Simulation summary

1. B2 ScPt (Pm-3m, No. 221): r2SCAN+rVV10 density 11.37 g/cm³, energy above competing phases 11 meV/atom, cohesive energy 6.46 eV/atom, states at Fermi level 0.54 per eV per atom